First-principles data

formula; symmetry; method; calculated band-gap energy [eV]
monoclinic AlAsIn2Se3; Cm, no. 8; HSE06+D3; 1.50
rhombohedral Cu3LiS3; R3m, no. 160; HSE; 0.00